Calculated properties

1. bare θ-TaN(0001), ending in Ta, ordered monolayer of the carboxylic acid C13H26O2 (R-COOH → RCOO* + ½ H2, R = dodecyl), 5.38 molecules per nm², 2 per cell: rev-vdW-DF2 (remark: not checked against measurements; the uncoated surface has a lower, rebuilt form; a carboxylate has bent over, and binds through its carbon too) reaction energy per molecule (from the uncoated surface and the gas, negative if favourable) -3.72 eV, reaction energy per area (from the uncoated surface and the gas, negative if favourable) -20.0 eV/nm²
2. Zr-substituted α-Ga₂O₃ (R-3c) ([Zr] = 1.3×10²¹ cm⁻³, 3.12% of Ga sites), periodically repeated neutral dopants, lattice constants fixed at the undoped r2SCAN values, no SOC: HSE06 on r2SCAN geometries (remark: not checked against measurements) number of free electrons per dopant 1, theoretical band gap of the undoped host 4.616 eV
3. second TS in the oxidation of the Si-Si linkage of the SiH(SiH₃)₂-SiH₃ Si cluster by anionic HO₂⁻ in aqueous solution, 2 further explicit waters, etchant at 1 mol/L, multistep oxidation; at this point: Si-O forms, Si-Si breaks, O-O breaks and H transfer: B3LYP-D4/C-PCM Si-Si distance (bond to the leaving group) 2.477 Å, magnitude of the imaginary frequency 503 cm-1, Si-O distance (forming bond) 2.531 Å, angle between the forming bond and the bond to the leaving group 42 degrees
4. (0001) face of hexagonal-phase La₂O₃ after hydroxylation, with OH at an areal density of 10.0 nm⁻², C atom (in C3H8AlO2; bonded to 3 H and C; one of 2 alike) of the adsorbed product of the step O-AlMe(OiPr)* + H2O → O-Al(OH)(OiPr)* + CH4 (earlier: AlMe2(OiPr) monomer binds at O-H and loses Me as CH4), areal coverage of 0.83 per square nanometer: r2SCAN on r2SCAN+rVV10 geometries (remark: one of several forms of this termination; the surface is metastable, as it has a lower form; the product may have lower forms; a little less sure, as it converged slowly) Bader charge of C (with the core hole, counting its charge) -1.11 e, adsorbate's gain of Bader electrons with the core hole (which overstates the charge transfer) 0.10
5. 4H-SiC (P63mc), S on C's site next to interstitial F, 4H polytype, charge -1, on the C site with 4 Si at 1.88 to 1.90 Å: DFT (r2SCAN) Bader charge of C (one atom 3.5 Å from the defect's centre) -2.70 e, Bader charge of C (one atom 3.8 Å from the defect's centre) -2.79 e, Bader charge of C (one atom 4.0 Å from the defect's centre) -2.81 e, Bader charge of Si (one atom 4.4 Å from the defect's centre) 2.75 e, Bader charge of C (one atom 5.6 Å from the defect's centre) -2.73 e
6. ZrSi2 (Cmcm), Ru on Si's site, the lowest of the inequivalent sites, rich limits set by the pure elements or spontaneous vacancies, ignoring other compounds: PBEsol on r2SCAN geometries (remark: not checked against measurements) solution energy (Zr-rich, Ru from bulk Ru) -0.22 eV, solution energy (Si-rich, Ru from bulk Ru) 0.92 eV
7. OH-terminated amorphous Ta₂O₅ (4.7 OH nm⁻²), surface O atom (bonded to 2 Ta, and to Hf of the adsorbate; 2.9 Å below the adsorbate-free surface's top heavy atom) beside intact adsorbed HfCl4, areal coverage of 0.79 per square nanometer: PBEsol ΔSCF on r2SCAN+rVV10 geometries (remark: its lab check passed, but had no case like this; one small patch, and a learned potential made the glass; the surface is metastable, as it has a lower form) core-level O 1s binding energy (from the vacuum level of the adsorbate-free surface, calibrated to one measured line) 535.72 eV, core-level O 1s binding-energy shift (relative to the substrate's own line) 0.38 eV
8. amorphous In-Ga-Zn-O (In:Ga:Zn = 2:1:2), O atom (neighbours Ga at 1.86 Å (which has 5 O), Zn at 1.89 Å (5 O), Zn at 1.90 Å (4 O); 3.94 Å from the defect) at an O vacancy (charge +2; the missing O was bonded to 3 In and 1 Zn; nearest metals Zn at 2.0 Å, In at 2.2 Å, In at 2.6 Å, Zn at 2.8 Å and In at 3.2 Å): LAK with a full core hole on r2SCAN geometries (remark: such values missed their lab check; a learned potential made the glass) shift of the onset of the O K-edge absorption (relative to the same atom without the defect) 0.37 eV, shift of the centroid of the O K-edge absorption (relative to the same atom without the defect) 0.47 eV
9. nickel (Ni) (Fm-3m), tensile axis ∥ [111], all other σ_ij = 0: DFT-PBEsol magnetic moment (per 1-atom cell, at 12.5% tensile strain) 0.64 μB
10. indium zinc oxide (amorphous, 1 In per 2 Zn), Zn atom (bonded to 5 O; to 4 O without the defect; 2.23 Å from the defect) at interstitial H (charge -1; as a hydroxyl; nearest metals Zn at 2.2 Å, Zn at 2.4 Å, Zn at 2.5 Å, In at 2.7 Å and In at 2.7 Å): HSE06 on r2SCAN geometries (remark: such values missed their lab check; a learned potential made the glass; metals trap two of the electrons, and in HSE06 such forms are almost never as stable as charge +1; includes a lasting rearrangement of the glass) quadrupole coupling C_Q of ⁶⁷Zn 20.9 MHz
11. titanium aluminum nitride (TiAlN₂) (I4₁/amd), vacancy-mediated migration of Bi, ordered compound, not a random alloy, X_N–V_N pair (X = migrating atom): optB86b-vdW on r2SCAN geometries (remark: not checked against measurements) solute-vacancy binding energy (positive if they attract) 1.12 eV
12. indium zinc oxide (amorphous, 1 In per 1 Zn), O atom (bonded to 2 In and 2 Zn; to 1 In and 2 Zn without the defect; 3.86 Å from the defect) at an O vacancy holding two H (charge +2; as one H on metal and a hydroxyl; the missing O was bonded to 3 In; nearest metals In at 1.9 Å, In at 2.3 Å, In at 2.7 Å, Zn at 3.3 Å and Zn at 3.4 Å): DFT (r2SCAN) (remark: not checked against measurements; a learned potential made the glass; includes a lasting rearrangement of the glass; without the cell's charged background, about 0.2 eV higher per unit of positive charge; with the core hole its sign may differ) initial-state O 1s binding-energy shift (relative to its element's mean in the defect-free film) 0.19 eV, initial-state O 1s binding-energy shift (relative to the same atom without the defect) 0.99 eV
13. amorphous In-Ga oxide (In:Ga = 2:1), O atom (bonded to 2 In and 1 Ga; 3.37 Å from the defect) at an O vacancy holding one H (charge +1; as H on metal; the missing O was bonded to 2 In and 2 Ga; nearest metals Ga at 2.0 Å, In at 2.0 Å, In at 2.2 Å, Ga at 2.5 Å and Ga at 3.7 Å): HSE06 on r2SCAN geometries (remark: such values missed their lab check; a learned potential made the glass) quadrupole coupling C_Q of ¹⁷O 5.19 MHz
14. t-phase ZrO₂ (space group P42/nmc) with 12.5 cation% Ce, +2% biaxial strain relative to the polar phase's (111) plane, lowest-energy orientation for this phase, one Zr₂₈Ce₄O₆₄ SQS cell: r2SCAN+rVV10 (remark: this method missed its lab check; the tetragonal cell is distorted, and is tetragonal only on average) energy relative to the polar Pca21 film 2.0 meV per formula unit
15. Si(001)-2×1 with all other surface sites capped by H, band of the antisymmetric Ge-H stretch of GeH3 bonded to Ge (mixed with the antisymmetric Ge-H stretch of GeH3 bonded to Si; 2 modes per cell) at the reacting site after the step Ge2H6(g) → GeH3* + GeH3* (at the two atoms of one dimer (bare Si and bare Ge)), cell covering 2.4 square nanometres: r2SCAN+rVV10 (remark: not checked against measurements; the product may have lower forms) infrared intensity (per cell, field normal to the surface) 19 km/mol
16. hydroxylated α-Al2O3(0001), with 15.3 bridging OH per nm², reaction O-H* + O-Hf(OH)3* → (O)2Hf(OH)2* + H2O (condensation; following O-H* + HfCl4 → O-HfCl3* + HCl and then O-HfCl3* + H2O → O-HfCl2(OH)* + HCl and then O-HfCl2(OH)* + H2O → O-HfCl(OH)2* + HCl and then O-HfCl(OH)2* + H2O → O-Hf(OH)3* + HCl; the grafted Hf is bonded to one O and two OH of the surface), 1.37 nm² cell: r2SCAN+rVV10 (remark: not checked against measurements; the path ends above the lowest product, and the step's own rise may be far lower) overall barrier (largest rise from any state to a later one, desorption included) 1.72 eV
17. tungsten at a Σ5 (001) twist grain boundary in face-centered cubic iridium, replacing Ir, 2.71 solute atoms per nm²: PBEsol + spin-orbit coupling + Landauer transport (remark: the same calculation in r2SCAN missed its lab check on pure metals' clean boundaries; may not be converged) specific resistance added to the clean boundary's 0.123 fΩ m², specific resistance 0.735 fΩ m², mean electron reflection probability 58.5 %, Landauer conductance per area 0.7971 ×10¹⁵ S/m²
18. (NH₂ + H)/AlN(10-10) (one Al-NH₂ bond per top Al, one N-H bond per top N), N atom (in C3H10AlN2O; bonded to H, N and Al; accepting an H bond from N) of the adsorbed product of the step N-AlMe(OiPr)* + N2H4 → N-Al(OiPr)(NHNH2)* + CH4 (earlier: AlMe2(OiPr) monomer binds at N-H and loses Me as CH4), areal coverage of 1.08 per square nanometer: r2SCAN ΔSCF on r2SCAN+rVV10 geometries (remark: not checked against measurements; the product may have lower forms) core-level N 1s binding-energy shift (relative to N bonded to 2 H and N in gaseous N2H4) -3.20 eV, initial-state part of the N 1s shift (relative to N bonded to 2 H and N in gaseous N2H4) -0.98 eV, final-state (screening) part of the N 1s shift (relative to N bonded to 2 H and N in gaseous N2H4) -2.22 eV
19. otherwise clean GaP(110), reaction H2(g) + CH3* → H* + CH4(g) (exchange with a surface group; the molecule's H atom bonds to the surface group's C atom, and the rest of the molecule stays on the surface) at a surface Ga atom, a neighbouring P bears H, 1.25 nm² cell: transition-state theory on HSE06-D3(BJ)//r2SCAN+rVV10 (remark: not checked against measurements) log10 of the rate of crossing the barrier in s⁻¹ (from the gas at 1 Torr, per free site, 400 °C) -6.2, log10 of the rate of crossing the barrier in s⁻¹ (from the gas at 1 Torr, per free site, 550 °C) -4.6, log10 of the rate of crossing the barrier in s⁻¹ (from the gas at 1 Torr, per free site, 700 °C) -3.4
20. CdTe (space group F-43m) doped with 4.5×10²⁰ cm⁻³ Li occupying 3.12% of the Cd sublattice, periodic doping, neutral charge state, lattice vectors held at pristine r2SCAN+rVV10 values, SOC off: TASK on r2SCAN geometries (remark: not checked against measurements) shift of the valence band edge on doping (aligned at the host's cores) 0.029 eV, spectral weight kept by the valence band edge 99 %, share of the valence band edge on Li 0.2 %, shift of the conduction band edge on doping (aligned at the host's cores) 0.095 eV, spectral weight kept by the conduction band edge 97 %, share of the conduction band edge on Li 0.2 %
21. indium gallium oxide (amorphous, 1 In per 1 Ga), metal atom (of those within 4 Å) whose 1s level changes most at interstitial H (charge +1): LAK ΔSCF on r2SCAN geometries (remark: not checked against measurements; a learned potential made the glass; without the cell's charged background, about 0.2 eV higher per unit of positive charge; some sites include a lasting rearrangement of the glass) core-level Ga 2p binding-energy shift (relative to its element's mean in the defect-free film, mean over 13 sites where that is Ga) 0.30 eV, core-level Ga 2p binding-energy shift (relative to its element's mean in the defect-free film, lowest of 13 sites where that is Ga) -0.19 eV, core-level Ga 2p binding-energy shift (relative to its element's mean in the defect-free film, highest of 13 sites where that is Ga) 0.71 eV, core-level Ga 2p binding-energy shift (relative to its element's mean in the defect-free film, mean over the 8 sites where it's bonded to 4 O) 0.41 eV, core-level Ga 2p binding-energy shift (relative to its element's mean in the defect-free film, mean over the 5 sites where it's bonded to 5 O) 0.13 eV, core-level In 3d binding-energy shift (relative to its element's mean in the defect-free film, mean over 19 sites where that is In) 0.31 eV
22. GaN (P63mc), cleavage through a sheet of Al on Ga sites in the (10-10) plane, wurtzite structure, 1.51 Al per nm² or 1 per 4 primitive cells of the plane, neutral cell, cut between atomic planes 1.84 Å apart, with Ga and N outermost on both sides: HSE06 on r2SCAN geometries (remark: not checked against measurements) change in the relaxed work of separation per Al atom (its segregation energy from the crystal to the new surface, negative if it embrittles) -0.09 eV, relative change in the relaxed work of separation (from the pure crystal's) -0.6 %, relaxed work of separation (both faces together) 3.56 J/m²
23. reaction Al(N(CH3)2)3* → Al(N(CH3)2)2* + N(CH3)2* on Al-terminated RuAl(100) precovered with 1.9 (EtCp) per nm², 1.61 nm² of surface per periodic cell: optB88-vdW//rev-vdW-DF2 (remark: the same calculation in rev-vdW-DF2 missed its lab check on clean surfaces' barriers; the layer has a lower arrangement that the search missed; the layer rearranges into a higher form than its reference, and a lower one may exist; the search may have missed a lower arrangement of the layer) energy of the transition state relative to the gas-phase reactant -1.63 eV, energy of the transition state less that on the clean surface, both relative to the gas 0.64 eV
24. amorphous In-Ga-Zn-O (In:Ga:Zn = 3:1:2), Ga atom (bonded to 4 O; 3.57 Å from the defect) at an O vacancy holding one H (charge -1; as H on metal; the missing O was bonded to 1 In and 3 Zn; nearest metals Zn at 1.7 Å, Zn at 1.9 Å, In at 2.0 Å, Zn at 2.1 Å and Zn at 3.3 Å): HSE06 on r2SCAN geometries (remark: such values missed their lab check; a learned potential made the glass; it may ionize in a larger cell; metals trap two of the electrons, and in HSE06 such forms are almost never as stable as charge +1) quadrupole coupling C_Q of ⁷¹Ga 16.3 MHz